Computed values

| crystal | space group | case | theory | remark | log10 of the vacancies per host atom needed to trap half of the S (100 °C) | log10 of the vacancies per host atom needed to trap half of the S (400 °C) | log10 of the vacancies per host atom needed to trap half of the S (800 °C) |
|---|---|---|---|---|---|---|---|
| TaN | P-6m2 | S trapped at a vacancy of Ta | r2SCAN meta-GGA | not checked against measurements; the small cell strains the interstitial, raising its energy | -54.5 | -30.6 | -19.6 |
| cubic PtAl2 | Fm-3m | bound S–vacancy pair, with the vacancy on the Pt site, | PBEsol on rescaled r²SCAN geometries | not checked against measurements; the lowest interstitial has a host atom off its site, which may take a high barrier to reach; in the undisturbed crystal it would dissolve less, bind to vacancies much more strongly and perhaps move faster | -29.0 | -16.1 | -10.1 |
| tetragonal NbAl3 | I4/mmm | bound S–vacancy pair, with the vacancy on the Al site,, the lowest of the inequivalent Al sites | RPBE on rescaled r²SCAN geometries | not checked against measurements | -53.1 | -30.0 | -19.2 |